First-principles data

Compound, Space group, System, Method, Remark, Result
a-In–Ga–Zn–O with cation ratio In:Ga:Zn = 1:3:6, -, "Zn atom (neighbours O at 1.88, 1.93 and 1.99 Å; nearest metal Zn at 2.73 Å; 3.28 Å from the defect) at an O vacancy (charge +2; the missing O was bonded to 2 Ga and 1 Zn; nearest metals Ga at 1.8 Å, Zn at 1.9 Å, Ga at 2.7 Å, In at 3.1 Å and Zn at 3.1 Å)", DFT (r2SCAN), such values missed their lab check; a learned potential made the glass, quadrupole coupling C_Q of ⁶⁷Zn 39.6 MHz; field-gradient asymmetry η 0.77
diamond cubic Si, Fd-3m, "C on Si's site next to Sb on Si's site, net spin 0 μB at charge +1 and 1 μB at charge 0", DFT (r2SCAN), the pair isn't bound at some charges; such values missed their lab check, "relaxation energy (charge +1, from the geometry of charge 0) 0.40 eV; Huang Rhys factor (charge +1, from the geometry of charge 0) 11; effective phonon energy (charge +1, along the +1/0 configuration coordinate) 36 meV; effective phonon energy (charge 0, along the +1/0 configuration coordinate) 19 meV"
a-In-Zn-O (cation ratio In:Zn = 1:3), -, "O atom (neighbours Zn at 1.91 Å (which has 4 O), Zn at 1.92 Å (4 O), In at 2.09 Å (6 O)), pristine structure from quench run 6, 1 eV line broadening, absolute energy scale set by the measured peak of ZnO", r2SCAN with a full core hole, such values missed their lab check; a learned potential made the glass, onset of the O K-edge absorption (where the cross-section reaches 0.25 Mb) 531.65 eV; centroid of the O K-edge absorption (over 528 to 548 eV) 538.28 eV; peak energy of the O K-edge absorption (1st of 2 peaks) 533.8 eV; peak energy of the O K-edge absorption (2nd of 2 peaks) 536.2 eV
ZB AlN containing 8.33% gallium and 8.33% gadolinium (cation basis), -, "no applied stress, one SQS realization with cell contents Al₄₀Ga₄Gd₄N₄₈", r2SCAN+rVV10, -, volume per cation site 22.08 Å³